First-principles data

Compound	Symmetry	Functional	Result
Mg2Ga7	#162	r2SCAN	average volume per atom 19 Å^3/atom
Fr4RbBr4	I4/m	r2SCAN+rVV10	net magnetization 0.020 T; spin polarization of the density of states at the Fermi level 56 %
Sr2Rh2Zn	Immm	r2SCAN	unscreened free-electron (Drude) plasma energy 3.74 eV; lowest bare plasma energy over all polarisations 2.92 eV; energy of the lowest plasmon mode 6.33 eV; Q_LSP (−ε′/ε″) at 633 nm 0.00; solar absorptance of an opaque sample 48 %; visible transmittance T_vis at a film thickness of 10 nm 35 %
Ca2PdZn3Al4	#115	r2SCAN	reflectance at 450 nm 54 %; reflectance at 550 nm 55 %; reflectance at 633 nm 61 %; reflectance at 650 nm 61 %
LaMgBi2	#123	r2SCAN+rVV10	unscreened free-electron (Drude) plasma energy 6.59 eV; lowest bare plasma energy over all polarisations 5.23 eV; energy of the lowest plasmon mode 13.38 eV; Q_LSP (−ε′/ε″) at 633 nm 0.40; solar absorptance of an opaque sample 33 %; visible transmittance T_vis at a film thickness of 10 nm 40 %
FeCo2Pd6	C2/m	r2SCAN	magnetic moment on the iron atom 3.34 μ_B; magnetic moment on the cobalt atom 2.22 μ_B
Sr3Pd2Zn4	#12	r2SCAN	elastic tensor component C44 18.5 GPa; elastic tensor component C55 17.2 GPa; elastic tensor component C66 20.1 GPa; elastic tensor component C15 -0.6 GPa; elastic tensor component C25 -8.9 GPa; elastic tensor component C35 -2.2 GPa
Fe15O16	#1	r2SCAN+U	effective mass of electrons at an angle of 2° to the crystallographic b axis 4.3 m0; effective electron mass at 2° to the a* axis 6.7 m0